First-principles data

GGA-PBE predicts that Ga2AlPAs2 (P3m1) ((0001)-plane biaxial strain: -0.5%) has a strain energy of 0.563 meV per atom and an average in-plane normal stress (+ tensile, − compressive) of -0.805 GPa. GGA-PBEsol predicts that NaLiTa2O4 (P-3m1) ((0001)-plane biaxial strain: +1.6%) has a strain energy of 8.486 meV per atom and an average in-plane normal stress (+ tensile, − compressive) of 8.129 GPa. MEAM (force field) gives MnFeCo3Ni3 (P4mm) (+2.25% biaxial strain in the (001) plane, other dimensions held) a strain energy of 13.87 meV per atom and an average in-plane normal stress (+ tensile, − compressive) of 8.320 GPa. r²SCAN gives In3GaAs2Sb2 (Cm) ((010)-plane biaxial strain: -1.2%) a strain energy of 2.783 meV per atom and an average in-plane normal stress (+ tensile, − compressive) of -1.229 GPa. GFN1-xTB (tight binding) predicts that ordered In0.75Ga0.25P (P3m1) (-1% [1-100] uniaxial strain) has a strain energy of 0.628 meV per atom and a uniaxial stress (tension positive) of -0.788 GPa. PET-OMAD-S (machine-learned potential) gives an ultrathin sheet of ZrMoSe4 (uniaxial strain of +1% in the sheet plane, transverse to the shortest primitive vector) a strain energy of 0.652 meV per atom and a 2D uniaxial stress σ (positive in tension) of 0.608 N/m. GGA-PBE predicts that In4SiGe3O14 (R-3m) (-1% uniaxial strain along [1-100]) has a strain energy of 0.634 meV per atom and a uniaxial stress (tension positive) of -1.918 GPa. PET-MAD-S 1.6 (machine-learned potential) gives spinel ZnGa2O4 (Fd-3m) (+3.6% uniaxial strain along [111]) a strain energy of 11.75 meV per atom and a uniaxial stress (tension positive) of 10.30 GPa.